{"compound": "Ir3RhBiPb3O14", "space_group": "R-3m, No. 166", "method": "r2SCAN", "V/N [Å^3/atom]": 12.3}
{"compound": "La4InTe3", "space_group": "Pm-3m", "method": "r2SCAN+rVV10", "magnetization M [μB per atom]": 0.00}
{"compound": "Ni5GeTe2", "space_group": "I4/mmm", "method": "r2SCAN", "theoretical bandgap energy [eV]": 0.00}
{"compound": "BaKRbSiTe4", "space_group": "I222, No. 23", "method": "r2SCAN+rVV10", "V/N [Å^3/atom]": 37.0}
{"compound": "CsHfZrTi4GaSi9Te2", "space_group": "Pm", "method": "r2SCAN+rVV10", "E_f [eV/atom]": -0.69}
{"compound": "Ta3Sc6C8Br", "space_group": "P-3m1, No. 164", "method": "r2SCAN", "V/N [Å^3/atom]": 12.9}
{"compound": "K2YBiTe4", "space_group": "P2/m", "method": "r2SCAN+rVV10", "V/N [Å^3/atom]": 35.7}
{"compound": "CoTe3", "space_group": "P21/c", "system": "(100) surface, slab: large", "method": "the study of adsorption in BEEF-vdW (on RPBE's structures)", "BEEF-vdW ensemble uncertainty in the H adsorption energy [eV]": 0.07, "BEEF-vdW ensemble uncertainty in the S adsorption energy [eV]": 0.14, "BEEF-vdW error estimate for the adsorption energy of hydrogen relative to that of sulfur [eV]": 0.11}
{"compound": "Bi2Ba7Te4", "space_group": "P1, No. 1", "method": "HSE06", "theoretical bandgap energy [eV]": 1.81}
{"compound": "RhPrS3", "space_group": "Pnma, No. 62", "method": "r2SCAN", "remark": "4f moments left out", "magnetization M [μB per atom]": 0.00}
{"compound": "Rh15Ni48Y", "space_group": "P-6m2, No. 187", "method": "r2SCAN", "highest magnetic moment on any atom [μB]": 0.95, "magnetic polarization J [T]": 0.81, "Fermi-level spin polarization magnitude [%]": 79, "energy change from FM to the most stable non-FM ordering [meV per magnetic atom]": 31}
{"compound": "LaTl2P2S7", "space_group": "C2/m, No. 12", "method": "r2SCAN+rVV10", "V/N [Å^3/atom]": 25.1}
{"compound": "SnNiEr", "space_group": "P6_3mc, No. 186", "system": "compare: structure", "method": "RPBE against the same structure relaxed again", "relative energy ΔE_RPBE with respect to the trial's reported lower-energy structure [meV per atom]": 44}
{"compound": "YInS2", "space_group": "R-3m", "method": "r2SCAN+rVV10", "density [g/cm³]": 4.39, "energy relative to competing phases [meV per atom]": 65, "atomization energy per atom [eV/atom]": 4.91}
{"compound": "PdRe3Ta4 (312) surface", "space_group": "P4/mmm, No. 123", "method": "r2SCAN", "E_surf [J/m2]": 3.07}
{"compound": "BeB6C", "space_group": "C2/m", "method": "r2SCAN", "V/N [Å^3/atom]": 7.0}
{"compound": "InLaS2", "space_group": "R-3m, No. 166", "method": "HSE06", "p-type Fermi surface complexity factor calculated with the HSE06 hybrid functional": 1.1, "smallest principal hole effective mass (HSE06) [m_0]": 0.23, "mh* in the heaviest direction (HSE06) [m_0]": 0.55, "minimum same-k energy spacing between the topmost valence band and the next near the valence band maximum in HSE06 [eV]": 1.60, "assured valence-band Fermi surface complexity factor Nv*K* from HSE06": 1.1, "assured valence-band density of states effective mass at the HSE06 level [m_0]": 0.39}
{"compound": "Lu2Pb2O7", "space_group": "Fd-3m, No. 227", "method": "r2SCAN", "magnetization M [μB per atom]": 0.00}
{"compound": "SF6", "space_group": "P-3m1", "system": "(01-11) surface", "method": "r2SCAN+rVV10", "E_surf [J/m2]": 0.10}
{"compound": "LuKCs2H6", "space_group": "Fm-3m, No. 225", "method": "r2SCAN", "density [g/cm³]": 3.77, "atomization energy per atom [eV/atom]": 2.47}
{"compound": "thallium bismuth sulfide (TlBiS2)", "space_group": "P6_3/mmc, No. 194", "system": "(0001) surface", "method": "r2SCAN", "E_surf [J/m2]": 0.19}
{"compound": "PdRhMg2", "space_group": "Fm-3m, No. 225", "method": "r2SCAN", "V/N [Å^3/atom]": 15.1}
{"compound": "rocksaline MoMgN2", "system": "start: r²SCAN", "method": "GW (G0W0 from r2SCAN)", "theoretical bandgap energy [eV]": 1.29}
{"compound": "TaAlCd2O6", "space_group": "R-3, No. 148", "method": "DD-r2SCANH with spin-orbit coupling", "theoretical bandgap energy [eV]": 4.81}
{"compound": "Cr2O3", "space_group": "R-3c", "expt.": "formation enthalpy = -1140 kJ/mol", "method": "r2SCAN", "E_f [eV/atom]": -2.44}
{"compound": "Tl2HfO3", "space_group": "P21", "method": "r2SCAN+rVV10", "density [g/cm³]": 8.82, "energy relative to competing phases [meV per atom]": 130, "atomization energy per atom [eV/atom]": 5.47}
{"compound": "Ru2Mo2Ti3", "space_group": "R-3m, No. 166", "method": "r2SCAN", "V/N [Å^3/atom]": 15.0}
{"compound": "lithium cuprate (Li2CuO2)", "space_group": "Immm, No. 71", "system": "(011) surface", "method": "r2SCAN+U", "E_surf [J/m2]": 1.32}
{"compound": "Mg3Sc(AsO4)(SO4)3", "space_group": "P-4m2", "method": "r2SCAN", "E_f [eV/atom]": -2.15}
{"compound": "Al7Ru5Si (001) surface", "space_group": "I4mm, No. 107", "method": "r2SCAN", "E_surf [J/m2]": 1.56}
{"compound": "TaMn2Si", "space_group": "Fm-3m, No. 225", "method": "r2SCAN+rVV10", "E_f [eV/atom]": -0.30}
{"compound": "HgAg2GeTe2S2", "space_group": "C2, No. 5", "method": "HSE06", "theoretical smallest direct gap [eV]": 0.86, "theoretical E_gap with SO coupling [eV]": 0.72}